Calculated properties

N_O in a-InGaZnO4, host O site (original neighbors: Ga 1.84 Å, Zn 1.96 Å, In 2.19 Å), Fermi level: CBM, references: 1/2 N2, 1/2 O2 by HSE06 (remark: a learned potential made the glass; not checked against measurements, and a related check on crystals missed; one site in one model; includes a lasting rearrangement of the glass) -> formation energy of the defect in the +1 charge state 5.68 eV, formation energy of the defect in the -1 charge state 4.03 eV
Ru(CH3C(O)CHC(CH2)O)(acac) adsorbed on Ru(10-11), acac: acetylacetonate by RPBE//rev-vdW-DF2 (remark: the same calculation in rev-vdW-DF2 missed its lab check) -> formation energy ΔEf with respect to solid ruthenium and gaseous CH4, H2O and H2 13.18 eV
Mo(111) with adsorbed MoO(CH2CHCH2) by RPBE//rev-vdW-DF2 (remark: the same calculation in rev-vdW-DF2 missed its lab check) -> formation energy ΔEf with respect to solid molybdenum and gaseous CH4, H2O and H2 1.59 eV
Rh(111) with adsorbed CH3CNH by r2SCAN+rVV10//rev-vdW-DF2 (remark: the same calculation in rev-vdW-DF2 missed its lab check; the slab's lower magnetic state isn't used) -> energy of formation from CH4(g), NH3(g) and H2(g) 1.36 eV
Al/Ir-terminated IrAl(110) with adsorbed AlClI by RPBE//rev-vdW-DF2 (remark: the same calculation in rev-vdW-DF2 missed its lab check; some starts fell apart, so it may be short-lived) -> formation energy ΔEf with respect to solid aluminum and gaseous HCl, HI and H2 -3.47 eV
Ti(CH3NCH2)(N(CH3)2) adsorbed on Si-terminated C49-TiSi2(021) (axes a < c < b) by r2SCAN+rVV10//rev-vdW-DF2 (remark: the same calculation in rev-vdW-DF2 missed its lab check) -> formation energy ΔEf with respect to solid titanium and gaseous CH4, NH3 and H2 1.55 eV